Calculated properties

- SiC in P3m1, -3% uniaxial strain parallel to [11-20]: PET-OMAD-S (machine-learned potential) E(ε) − E(0) 13.39 meV/atom, longitudinal stress in uniaxial tension (+) or compression (−) -14.03 GPa
- RbPtO<sub>6</sub>I in P312, (11-20) plane strained biaxially by -0.8%: r2SCAN E(ε) − E(0) 0.637 meV/atom, average in-plane normal stress (+ tensile, − compressive) -0.772 GPa
- chalcopyrite ZnSnP2 in I-42d, +1.6% uniaxial strain along [001]: PET-OMat-S (machine-learned potential) E(ε) − E(0) 1.364 meV/atom, longitudinal stress in uniaxial tension (+) or compression (−) 1.165 GPa
- wurtzite GaP in P63mc, +2.4% biaxial strain in the (10-10) plane: r2SCAN E(ε) − E(0) 13.47 meV/atom, average in-plane normal stress (+ tensile, − compressive) 4.394 GPa